Simulation summary

La6RuRhIn2 (R-3) by r2SCAN → density of states at the Fermi energy 0.53 per eV per atom
Ti8Cu3Ag (P4/mmm) by r2SCAN → density of states at the Fermi energy 0.49 per eV per atom
Zr$_2$Nb$_4$C$_3$Sb$_3$ (C2/c) by r2SCAN → density of states at the Fermi energy 0.34 per eV per atom
Mg$_2$Rh$_2$Ge (Immm) by r2SCAN → density of states at the Fermi energy 0.41 per eV per atom